{"formula": "In₄Al₃As₂Sb₅", "sg": "R3m, No. 160", "case": "+3% axial strain in the [0001] direction", "xc": "DFT-r2SCAN", "calculated electronic band gap [eV]": 0.00}
{"formula": "Ag₃H₂F", "sg": "Immm, No. 71", "case": "under 1.5 GPa", "xc": "DFT-r2SCAN", "lowest optical-branch frequency at the BZ center (negative for an imaginary mode) [cm-1]": -87.69}